Simulation summary

Formula, Space group, Functional, Result
Al2SnTe, I-42d, r²SCAN+rVV10, field gradient Vzz (Al) -4.25 ×10²¹ V/m²; field gradient's asymmetry (Al) 0.51; quadrupole coupling size (Al) 15.1 MHz; highest NQR line (Al) 4.32 MHz; field gradient Vzz (Sn) -0.78 ×10²¹ V/m²; field gradient's asymmetry (Sn) 0.00
SrNiF4, "Cmcm, orthorhombic", r²SCAN+U, field gradient Vzz (Sr) 8.08 ×10²¹ V/m²; field gradient's asymmetry (Sr) 0.59; quadrupole coupling size (Sr) 59.6 MHz; highest NQR line (Sr) 9.64 MHz; field gradient Vzz (Ni) 3.15 ×10²¹ V/m²; field gradient's asymmetry (Ni) 0.09
Mg6ZnMnO8, "P4/mmm, tetragonal", r²SCAN+U, bulk over shear modulus 1.48; longitudinal sound speed 8.65 km/s; transverse sound speed 5.15 km/s; mean sound speed 5.71 km/s; Debye temperature 799 K; minimum lattice thermal conductivity 2.3 W/(m K)
BaAgCd2, "Cmcm, orthorhombic", DFT (r2SCAN), "electrons per atom (filled shells, Ba 5p) 6.0; band centre from the Fermi level (filled shells, Ba 5p) -14.11 eV; electrons per atom (filled shells, Ag 4d) 9.9; band centre from the Fermi level (filled shells, Ag 4d) -5.11 eV; electrons per atom (filled shells, Cd 4d) 10; band centre from the Fermi level (filled shells, Cd 4d) -9.03 eV"
CsSbBr6, C2/m, r²SCAN+rVV10, distance to the next valence band 0.13 eV
ordered SrMg0.5Zn0.5, "P4/mmm, tetragonal", DFT (r2SCAN), interband ε2 (3 eV) 4.6; interband ε2 (5 eV) 2.5
Pa3Sb4, I-43d, r²SCAN+rVV10, log moment slope with log volume 1.05; hydrostatic bulk modulus 82.2 GPa
BaEuCu2S2F2, "P4mm, tetragonal", DFT (r2SCAN), magnetisation 0.58 T